First-principles data

## AlN2Ti (space group I41/amd, no. 141), migration of the He interstitial
RPBE on rescaled r2SCAN geometries results
remark: not checked against measurements
classical migration barrier in the [001] direction (no zero-point correction): 0.23 eV
ZPE-corrected migration barrier in the [001] direction (ZPE from r2SCAN): 0.19 eV

## Ti5Si3 (space group P63/mcm), F migration by the interstitial mechanism
r2SCAN+rVV10 on rescaled r2SCAN geometries results
remark: not checked against measurements
classical migration barrier in the [001] direction (no zero-point correction): 1.93 eV
ZPE-corrected migration barrier in the [001] direction (ZPE from r2SCAN): 1.93 eV

## TaN (space group P-62m), Ar migration by the interstitial mechanism, on the way Ar takes a site of N and pushes that atom out
r2SCAN+rVV10 on rescaled r2SCAN geometries results
remark: not checked against measurements; the small cell strains the interstitial, raising its energy; the small cell strains the saddle, raising its energy; a lower path may have been missed
classical migration barrier in the [001] direction (no zero-point correction): 3.40 eV
ZPE-corrected migration barrier in the [001] direction (ZPE from r2SCAN): 3.37 eV